Simulation summary

crystal & case & theory & remark & ¹⁷O C_Q [MHz] \\
\hline
amorphous InZnO_x (In/Zn = 1/3) & O atom (bonded to 3 In; 2.57 Å from the defect) at interstitial H (charge -1; as a hydroxyl; nearest metals In at 2.4 Å, In at 2.5 Å, Zn at 2.6 Å, Zn at 2.8 Å and In at 3.0 Å) & HSE06 on r2SCAN geometries & such values missed their lab check; a learned potential made the glass; it may ionize in a larger cell; metals trap two of the electrons, and in HSE06 such forms are almost never as stable as charge +1 & 4.46 \\